formula & symmetry & method & remark & ΔHf [eV atom⁻¹] & measured \\
\hline
cubic Li3BIn & Pm-3m, #221 & PBE & - & 0.33 & - \\
LaBiAl2O6 & R3 & r2SCAN & doubtful: it includes the strain energy of another functional's geometry & -3.00 & - \\
Hg2PbS2Se & I-4m2 & PBEsol & - & -0.20 & - \\
cubic magnesium tin oxide MgSnO3 & Pm-3m, #221 & MACE-MPA-0 (machine-learned potential) & - & -1.62 & - \\
zinc-blende InN & - & AM05 & - & -0.07 & InN (P63mc): formation enthalpy = -4.8 kcal/mol, or -0.104 eV/atom (298 K) \\
tetragonal tantalum ruthenium germanide TaRuGe & P4/nmm, #129 & MACE-MPA-0 (machine-learned potential) & - & -0.13 & - \\
ZrSnO4 & P21 & PBE & - & -2.23 & - \\
W2MoO9 & Cmmm & PBE+rVV10L & doubtful: it includes the strain energy of another functional's geometry & -2.04 & - \\